Crystal  Symmetry  Functional  Remark  ΔEf [eV atom⁻¹]
Ni3In2Sb2 (nickel indium antimonide)  C2/m  DFT (PBE)  -  -0.19
W3ZrGeSi4  Cm  SCAN  doubtful: it includes the strain energy of another functional's geometry  -0.06
ordered Cs0.5Rb0.5GeCl3  Pm  DFT (PBE)  doubtful: it includes the strain energy of another functional's geometry  -1.35
In3Al3P4As2  Cm  DFT (PBEsol)  -  -0.34